Q: What does PBEsol on HSE06 geometries give for the B(Ga)-Mn(Ga) complex in alpha-GaN (charge +2, spin 1, about Cs symmetry, nucleus: Ga with 4 N at 1.93 to 2.03 Å, 3.19 Å from the atom with the most spin, mean of 2 alike) (remark: the isotropic part lacks core polarization)?
A: The isotropic hyperfine parameter a(⁶⁹Ga) is 30.8 MHz and the dipolar hyperfine coupling T(⁶⁹Ga) (A∥ = A_iso + 2T) is 2.62 MHz.

Q: What does PBEsol on HSE06 geometries give for the B(Ga)-Ga(As) complex in cubic GaAs (charge +1, spin 1/2, about Cs symmetry, nucleus: Ga with 1 B at 2.09 Å and 2 Ga at 2.57 Å, part of the defect and with the most spin) (remark: probably depends on the cell's size; the isotropic part lacks core polarization)?
A: The isotropic hyperfine parameter a(⁶⁹Ga) is -16.8 MHz and the dipolar hyperfine coupling T(⁶⁹Ga) (A∥ = A_iso + 2T) is 57.2 MHz.

Q: What does DD-PBE0 on HSE06 geometries give for the Li(Ga)-Vac(O) complex in beta-Ga2O3 (charge +2, spin 1, on the Ga site with 4 O at a mean 1.84 Å and the O site with 3 Ga at a mean 1.91 Å, about Cs symmetry, nucleus: Ga with 4 O at 1.83 to 1.87 Å, 3.31 Å from the atom with the most spin, mean of 2 alike) (remark: the isotropic part lacks core polarization)?
A: The isotropic hyperfine parameter a(⁶⁹Ga) is -9.20 MHz and the dipolar hyperfine coupling T(⁶⁹Ga) (A∥ = A_iso + 2T) is 0.28 MHz.